TPSS predicts that the (110) Al2AsBi surface (No. 122) (slab thickness = 8.5 Å) has a calculated minimum direct energy gap of 1.204 eV.